Crystal & Symmetry & Method & ħω_max [meV] \\
\hline
LuB2C2 & P4/mbm & r²SCAN & 170 \\
Cu₄PtZr & F-43m & r²SCAN & 43 \\